First-principles data

formula, symmetry, method, remark, largest atomic moment [μB], magnetisation [T], lead of parallel spins over the best other order [meV per magnetic atom]
Gd3FeO6, Cmc21, r²SCAN+U, the magnetic order is undecided, 6.86, 0.75, -13